Calculated properties

Formula, Symmetry, System, Method, Remark, Result
AgNiS4, "P2/c, #13", -, LDA, -, density of states within about 0.4 eV of the Fermi energy 0.572 states/eV per atom
MoSi3C4, "Fmm2, #42", -, r²SCAN, -, density of states within about 0.4 eV of the Fermi energy 0.133 states/eV per atom; spin polarisation near the Fermi level 84.68 %; largest local spin magnetic moment μ_spin 1.561 μ_B
GaCr3N, "R-3m, #166", -, HSE06, -, density of states within about 0.4 eV of the Fermi energy 0.589 states/eV per atom
Sn7Ge4Si3, "Cm, #8", "As replacing Ge (AsGe) (next to 3 Ge and 1 Sn), 1 out of 12", PBEsol, -, density of states within about 0.4 eV of the Fermi energy 0.175 states/eV per atom
InBaP, "Pnma, #62", -, HSE06, -, density of states within about 0.4 eV of the Fermi energy 0.124 states/eV per atom
RuWTa2, "Fm-3m, #225", -, optB88-vdW, doubtful, density of states within about 0.4 eV of the Fermi energy 0.491 states/eV per atom
W2B, "I4/mcm, #140", "Y replacing W (YW), 1 out of 16", r²SCAN, -, density of states within about 0.4 eV of the Fermi energy 0.470 states/eV per atom
Pt3SrP, "C2/m, #12", "neutral Pt self-interstitial (Pt_i), 30-atom host supercell", HSE06, -, density of states within about 0.4 eV of the Fermi energy 0.223 states/eV per atom
InCu6O8Cl, "Fm-3m, #225", "neutral interstitial H (H_i), 32-atom host supercell", PBEsol, -, density of states within about 0.4 eV of the Fermi energy 0.449 states/eV per atom
Ga2MoNb2, "P4/mbm, #127", -, HSE06, -, density of states within about 0.4 eV of the Fermi energy 0.316 states/eV per atom
Al3Cu4PtCo2, "P3m1, #156", "Ni replacing Cu (NiCu) (site 4 of 4), 1 out of 12", r²SCAN+rVV10, -, density of states within about 0.4 eV of the Fermi energy 0.490 states/eV per atom; spin polarisation near the Fermi level -27.19 %; net spin magnetisation per cell 10.47 μ_B; largest local spin magnetic moment μ_spin 1.838 μ_B
Ga4Pt4Ca3, "I-42m, #121", -, r²SCAN+SOC, -, density of states within about 0.4 eV of the Fermi energy 0.320 states/eV per atom
Bi2CuZr6, "P31m, #157", "Sb replacing Bi (SbBi), 1 out of 6", BEEF-vdW, -, density of states within about 0.4 eV of the Fermi energy 0.873 states/eV per atom
PdMnTe4, "P2/m, #10", -, WC, -, density of states within about 0.4 eV of the Fermi energy 0.538 states/eV per atom; spin polarisation near the Fermi level -11.75 %; largest local spin magnetic moment μ_spin 2.866 μ_B
PdSrP, "P-6m2, #187", -, LDA, doubtful, density of states within about 0.4 eV of the Fermi energy 0.474 states/eV per atom
NbTaBa2O6, "Fm-3m, #225", "In replacing Ta (InTa), 1 out of 4", SCAN+rVV10, doubtful, density of states within about 0.4 eV of the Fermi energy 0.319 states/eV per atom